Calculated properties

Task: estimate the r2SCAN+rVV10 result for a freestanding (100)-oriented antipolar Pbca HfO₂ thin film with a thickness of 7 cation layers (indices based on a 10.0 × 5.2 × 5.0 Å unit cell, bare surfaces) (remark: not checked against measurements).
Answer: mean bond length of O bound to 4 cations (at the face with the lower vacuum level) 2.21 Å and mean Bader charge of O bound to 4 cations (at the face with the lower vacuum level) -1.36 e

Task: estimate the PBEsol on r2SCAN geometries result for Sn hopping between interstitial positions in MoC (P-6m2) (remark: not checked against measurements).
Answer: migration barrier (within the (001) plane) 3.35 eV, upper bound on the migration barrier (in all three dimensions) 4.81 eV and solution energy at the highest saddle (against bulk Sn) 14.52 eV

Task: estimate the B3LYP-D4/C-PCM result for the first transition state in the aqueous cleavage of the Si-O bond of Si(OSi(OH)3)F2-OSi(OH)3 (a cluster model of SiO2) by acid hydrolysis with H3O⁺ (3 further explicit waters, etchant at 1 mol/L, associative path; at this point: Si-O forms).
Answer: Si-O distance (bond to the leaving group) 1.615 Å, magnitude of the imaginary frequency 169 cm-1, Si-O distance (forming bond) 2.288 Å and angle between the forming bond and the bond to the leaving group 83 degrees

Q: What does harmonic transition-state theory on r2SCAN+rVV10//rev-vdW-DF2 give for CH₃CH₂I(ads) → CH₃CHI(ads) + H(ads) on Mo(110) at a CH₂CHCHCH₂ precoverage of 1.8 nm⁻² (surface cell area 1.12 nm²) (remark: the same calculation in rev-vdW-DF2 missed its lab check on clean surfaces' barriers; the layer has a lower arrangement that the search missed; only an estimate, as no saddle converged; may be too fast, as any rise to the separated fragments isn't counted; a reactant or product has no intact minimum; further bonds break past the saddle)?
A: The log10 of the forward rate constant in s⁻¹ (200 °C) is 12.2, the log10 of the forward rate constant in s⁻¹ (300 °C) is 12.3 and the log10 of the forward rate constant in s⁻¹ (400 °C) is 12.4.

Q: What does ωB97X-D3(BJ) give for the reactant adduct in the vapor-phase ligand-exchange step NbH₃F₂ + BH₃ → NbH₄F + BH₂F (singlet state)?
A: The H-B Mayer bond order (shorter additional bond between the two reactants) is 0.68, the H-B distance (longer additional bond between the two reactants) is 1.27 Å, the H-B Mayer bond order (longer additional bond between the two reactants) is 0.65 and the total Hirshfeld charge on the first reactant's atoms is 0.19 e.

Q: What does r2SCAN+rVV10 give for the band of the Si-O stretch of O bonded to Hf and Si (mixed with the Hf-O stretch of O bonded to Hf and Si; one mode per cell) at the reacting site after the step O-HfBr3* + H2S → O-HfBr2(SH)* + HBr (earlier: HfBr4 binds at O-H and loses Br as HBr) on α-cristobalite SiO2(101) with 4.9 single silanols per nm² (1.6 nm² cell) (remark: such values missed their lab check in r2SCAN+rVV10; the product may have lower forms)?
A: The harmonic wavenumber is 1028 cm-1 and the harmonic wavenumber with D in place of H is 1030 cm-1.

Task: estimate the binary-encounter-Bethe (BEB) theory on Hartree-Fock orbitals with an ωB97M-V threshold result for gaseous VCl3(OSiMe3) (name: trichloro(trimethylsiloxo)vanadium) (remark: not checked against measurements; its ionization threshold is unsure).
Answer: total electron-impact ionization cross section at 10 eV 0.0339 Å², total electron-impact ionization cross section at 12 eV 0.107 Å², total electron-impact ionization cross section at 15 eV 1.77 Å², total electron-impact ionization cross section at 20 eV 7.39 Å², total electron-impact ionization cross section at 30 eV 15.4 Å² and total electron-impact ionization cross section at 50 eV 22.3 Å²

Q: What does r2SCAN+rVV10 give for Sb_3/1T-SnS₂ (monolayer) (lowest in energy among the heaped or upright isomers)?
A: The shortest Sb-Sb distance within the cluster is 2.69 Å, the shortest distance to a surface S atom is 2.47 Å, the net Bader charge on the cluster is 0.69 e, the net Hirshfeld spin moment on the cluster is 0.0 μB and the adhesion energy against the free cluster frozen in this shape (positive if bound) is 1.30 eV.